Simulation summary

At the LDA level, the trigonal Ir$_{7}$Rh$_{2}$(0001) surface (space group P$\bar{3}$1m) (13.2 Å thick) shows a density of electronic states g(E) within roughly 0.2 eV on either side of the Fermi level of 1.226 states/eV per atom.